DFT results

At the MACE-MPA-0 (machine-learned potential) level, Ga_{Si} in UNi2Si2 (Fmmm) (substituted fraction x = 1/12) shows a substitution energy of 0.9 eV.

At the r²SCAN+D3(BJ)-ATM level, Sb substituting for Se (site 1 of 2) in a sheet of Zr3S2Se4 (1 in 12) (remark: doubtful) shows a substitution energy of 2.9 eV.

According to DFT-PBEsol, Pt substituting for Pd in SrCa2Pd2 (P4/mbm) (1 in 12) has a substitution energy of -0.5 eV.

At the SevenNet-0 (machine-learned potential) level, N_{O} (site 2 of 6) in LaTiNbO6 (C2) (substituted fraction x = 1/24) shows a substitution energy of 4.5 eV.

According to DFT-PBEsol, Pb_{In} (next to 6 Pd) in Y2PtPd3In2 (P3m1) (substituted fraction x = 1/8) has a substitution energy of 0.5 eV.

According to DFT-HSE06, Ga_{Al} in HfFePtAl (F-43m) (substituted fraction x = 1/8) (remark: doubtful: the cell isn't fully relaxed) has a substitution energy of -1.4 eV.

According to DFT-r2SCAN, Li_{Au} in SrMgAu2Ge2 (C2/m) (substituted fraction x = 1/8) (remark: doubtful) has a substitution energy of 0.3 eV.

According to DFT-HSE06, Mg substituting for Ti in TiGa6 (P63/mmc) (1 in 6) (remark: doubtful) has a substitution energy of 1.9 eV.